DFT-PBEsol gives Ag2SiS2Te [Imm2] a polycrystalline shear wave velocity of 1.805 km/s and a Debye temperature from elastic wave velocities of 211.5 K.
DFT-PBEsol gives KLiCu₂Br₄ [I222] a polycrystalline shear wave velocity of 1.211 km/s and a Debye temperature from elastic wave velocities of 134.7 K.